First-principles data

compound, case, method, remark, Bader charge of Ir (at rest) [e], Bader volume of Ir (at rest) [Å³], magnetic moment of Ir (at rest) [μB], distance from Ir to its nearest atom (at rest) [Å]
Ir atom dissolved interstitially in amorphous MoN, "relaxed from the largest voids, site-averaged", r2SCAN, a learned potential made the glass, -0.02, 17.3, 0.0, 2.05